Simulation summary

- Al2CoRu2 (R3m): GGA-PBEsol spin polarisation near the Fermi level -4.95 %
- UPd2Ge2 (I4/mmm): GGA-PBEsol (remark: not the ground state) spin polarisation near the Fermi level 57.43 %
- Ce2Ir3PdSi4 (P-4m2), P = 5 GPa: GGA-PBEsol spin polarisation near the Fermi level 4.46 %, largest spin moment on one atom 0.189 μB
- Cl6Cs2KV (Fm-3m): GGA-PBEsol spin polarisation near the Fermi level 100 %, largest spin moment on one atom 1.828 μB
- Co3Zn4 (R-3m): r2SCAN+rVV10 spin polarisation near the Fermi level -52.80 %, largest spin moment on one atom 2.053 μB
- Cr2Ru3Rh3Cd4 (Pmmm): GGA-PBEsol spin polarisation near the Fermi level -3.40 %, largest spin moment on one atom 0.740 μB
- Cr5Fe3Mn3Si5 (R3m), +3% (0001) biaxial strain: r2SCAN+rVV10 (remark: doubtful) spin polarisation near the Fermi level 28.11 %, largest spin moment on one atom 3.149 μB
- NbNi5Pd3 (Imm2), on the lattice of NbPd3Au5: GGA-PBEsol spin polarisation near the Fermi level -55.65 %, largest spin moment on one atom 0.545 μB
- BaFeLaO6Ta (I-4), -1.6% strain applied along the [100] axis: r²SCAN spin polarisation near the Fermi level -100 %
- CoF6Ga (R-3): rMS-RPBEl spin polarisation near the Fermi level -100 %, largest spin moment on one atom 3.197 μB
- CdSrCrSnO6 (F-43m): GGA-PBEsol spin polarisation near the Fermi level 95.65 %, largest spin moment on one atom 1.828 μB
- Fe3MnNiPt3 (Pmm2): r²SCAN spin polarisation near the Fermi level -42.70 %, largest spin moment on one atom 3.763 μB
- Al3Co2Fe2Si (P4/mmm), ordered, space group P4/mmm, 8% unlike pairs: r²SCAN (remark: doubtful: the run may have ended in a false, metastable or unconverged electronic or spin state) spin polarisation near the Fermi level 23.44 %
- CrAsSiO (Pmmn), spins parallel: LDA spin polarisation near the Fermi level 13.95 %, largest spin moment on one atom 2.860 μB
- Co9Fe2Pd (P3m1), +1% strain applied along the [0001] axis: GGA-PBEsol spin polarisation near the Fermi level -43.86 %, largest spin moment on one atom 2.550 μB, energy relative to the unstrained cell 1.121 meV/atom, uniaxial stress, positive in tension 3.221 GPa
- HfMoS6V (P312): r2SCAN+D3(BJ) spin polarisation near the Fermi level 97.94 %, largest spin moment on one atom 1.497 μB
- Bi2Mn6Ni (P-62m), -1% (10-10) biaxial strain: optB88-vdW (remark: doubtful) spin polarisation near the Fermi level 30.58 %
- Fe2NiPd3Pt2 (Pmm2): GGA-PBEsol spin polarisation near the Fermi level -38.60 %, largest spin moment on one atom 2.914 μB
- Co3NiSi4Zr4 (I-42m), (001) in-plane biaxial strain of +1.5%, no out-of-plane cell relaxation: GGA-PBEsol (remark: doubtful: the smearing may have much effect on the result) spin polarisation near the Fermi level -17.05 %, largest spin moment on one atom 0.492 μB
- CoFe3Ta2 (R-3m), parallel spin alignment: GGA-PBEsol (remark: doubtful) spin polarisation near the Fermi level 6.18 %
- Au3MnNaTe4 (P-43m), in the NaAu3TiTe4 lattice: r²SCAN spin polarisation near the Fermi level 15.28 %, largest spin moment on one atom 4.019 μB
- Hf2O8TiV (C222), +2% (100) biaxial strain: r²SCAN spin polarisation near the Fermi level 98.42 %, largest spin moment on one atom 0.880 μB, mean in-plane stress, positive in tension 4.171 GPa
- FeIr8 (I4/mmm), (001) in-plane biaxial strain of +3%, no out-of-plane cell relaxation: r²SCAN spin polarisation near the Fermi level 15.60 %, largest spin moment on one atom 3.277 μB, mean in-plane stress, positive in tension 19.83 GPa
- samarium disulfide (P4/nmm): rVV10 (remark: doubtful: differences from other cells or methods may come from unequal k-meshes, smearings or other settings) spin polarisation near the Fermi level 90.13 %
- KPrS2 (R-3m), -1.6% (0001) biaxial strain: vdW-DF2 spin polarisation near the Fermi level 100 %, largest spin moment on one atom 1.905 μB
- CoPt2Sc3 (P4/mmm), -1.5% (001) biaxial strain: SCAN (remark: doubtful) spin polarisation near the Fermi level 23.88 %, largest spin moment on one atom 1.403 μB
- Gd2InPd6 (P-3m1), -0.75% strain applied along the [0001] axis: GGA-PBEsol spin polarisation near the Fermi level -3.02 %, largest spin moment on one atom 6.975 μB, energy relative to the unstrained cell 0.241 meV/atom, uniaxial stress, positive in tension -0.596 GPa
- PtCuF6 (R-3), at 4 GPa: GGA-PBEsol spin polarisation near the Fermi level -99.88 %, largest spin moment on one atom 0.663 μB
- InCr4NiSe8 (F-43m): r²SCAN spin polarisation near the Fermi level -67.90 %, largest spin moment on one atom 3.072 μB
- Ga9Mn3Y (C2/m): GGA-PBEsol (remark: doubtful: the run may have ended in a false, metastable or unconverged electronic or spin state) spin polarisation near the Fermi level -12.43 %, largest spin moment on one atom 1.752 μB
- Ba2CoLiN (P4/mmm), in the Ba2CoAgN lattice: r²SCAN spin polarisation near the Fermi level -13.11 %
- Fe2O3Pr2Se2 (I4/mmm): GGA-PBEsol spin polarisation near the Fermi level 69.38 %, largest spin moment on one atom 2.804 μB